First-principles data

AgBi2F11 (Ibam) was studied in HSE06, where its calculated energy gap equals 0.19 eV.

In2SnMoO8 (Cmmm) was studied in HSE06, where its calculated energy gap equals 2.26 eV.

Within r²SCAN, DyMn2 (Cmcm) (remark: 4f levels left out) is found to have a calculated energy gap of 0.00 eV.

Within r2SCAN+rVV10, K2CaSnS4 (I-42m) is found to have a calculated energy gap of 2.95 eV.